Calculated properties

* tetragonal CoTi2 [#140], neutral Ti vacancy (VTi), Co-rich limit, 24-atom supercell: DFT-LDA (remark: doubtful: it includes the strain energy of another functional's geometry) ΔEf 2.49 eV
* Zr5NbAu2 [P-4m2]: MACE-MPA-0 (machine-learned potential) compression modulus 134 GPa
* RuB2 [Pmmn], (100) surface, 4.3 Å film: r2SCAN meta-GGA WF 4.90 eV
* (100) orthorhombic MgRb2CsBr5 surface [#71], 10.5-Å-thick slab: EV93 electron affinity (EA) 1.70 eV
* trigonal Al3Ga2NiSc3 [#157], Hg substituting for Ga (HgGa), sublattice concentration 1/6: PET-OMat-S (machine-learned potential) energy of substitution 0.84 eV
* NaTl2CrCl6 [P-3m1], (10-10) surface, 17.9 Å film: r2SCAN+rVV10 largest local spin magnetic moment μ_spin 2.808 Bohr magnetons
* Cu2MnRb2Te4, (110) surface slab, around 8 Å in thickness, indices relative to the ordered structure's axes, outermost Te exchanged for S: HSE06 hybrid DFT computed band gap 0.00 eV
* trigonal Zn2PdF6 [#162], neutral native Pd interstitial (Pd_i), simulation box of 27 atoms: r2SCAN+SOC (remark: doubtful: a missing or small moment may come from starting with too little spin, or none) average DOS within approximately ±0.4 eV of the Fermi level 0.215 states/eV per atom
* orthorhombic CdCs2Te2 [#72]: MACE-MPA-0+D3(BJ) (machine-learned potential) ΔHf -0.88 eV atom⁻¹
* BaInTaO5 [C2/c]: DFT (PBEsol) directionally averaged hole effective mass (harmonic mean) 3.423 m₀
* trigonal Ga6PAs5 [#157], neutral Ga vacancy (VGa) (site 3 of 3), 36-atom supercell, elemental reference states: PET-OMat-S (machine-learned potential) ΔEf 2.96 eV
* Zn2CdSe3, neutral Zn vacancy (VZn) in a sheet, simulation box of 36 atoms: r2SCAN meta-GGA height difference Δz between the highest and lowest atoms 3.423 angstrom, mean outward displacement of first-shell atoms from the defect site 0.178 angstrom, maximum host-atom displacement 0.381 angstrom
* rhombohedral SnSrK2Br6 [#146], Sb substituting for Sn (SbSn), sublattice concentration 1/4: HSE06 hybrid DFT computed largest Eg near the Fermi energy 1.938 eV, computed HOMO-LUMO energy gap ΔEHL 1.938 eV, cell spin magnetic moment 1 Bohr magnetons, largest local spin magnetic moment μ_spin 0.466 Bohr magnetons
* cubic NiIrRa2O6 [#225], neutral O vacancy (VO), simulation box of 30 atoms: PBE0 (remark: doubtful) computed largest Eg near the Fermi energy 0.827 eV, computed HOMO-LUMO energy gap ΔEHL 0.827 eV
* TaNi3 [Pm-3n]: optPBE-vdW average DOS within approximately ±0.4 eV of the Fermi level 0.841 states/eV per atom
* Rb2NaRhCl6 [P-3m1], (10-10) surface, 12.0 Å film: HSE06 hybrid DFT computed minimum direct band gap 3.684 eV
* (110) tetragonal SnAu surface [#123], 14.6-Å-thick slab: r2SCAN meta-GGA average DOS within approximately ±0.2 eV of the Fermi level 0.398 states/eV per atom
* tetragonal Cu2Pd3W [#123], vanadium substituting for W, sublattice concentration 1/4: PET-OMat-S (machine-learned potential) energy of substitution -0.51 eV
* (010) orthorhombic Cd2Tl3I7 surface [#55], 14.7-Å-thick slab: r2SCAN meta-GGA electron affinity (EA) 3.51 eV
* rhombohedral ZrScP2 [#166], neutral Zr vacancy (VZr), 52-atom supercell, elemental reference states: PET-MAD-S 1.6 (machine-learned potential) ΔEf 3.39 eV
* K3Sb2 [C2/c], (110) surface, 19.3 Å film: r2SCAN meta-GGA mean nearest-neighbour distance 3.245 angstrom, film thickness t from the outermost nuclear positions 17.02 angstrom, shortest interatomic contact 2.842 angstrom
* tetragonal PdSrP [#109], O substituting for P (OP), sublattice concentration 1/10: HSE06 hybrid DFT energy of substitution -0.09 eV
* Zr5Sn3Si [P63/mcm], Ga substituting for Si, 1 in 4: HSE06 hybrid DFT energy of substitution 0.51 eV
* hexagonal NiTa [#194], Pd substituting for Ni (PdNi), sublattice concentration 1/18: HSE06 hybrid DFT energy of substitution -0.07 eV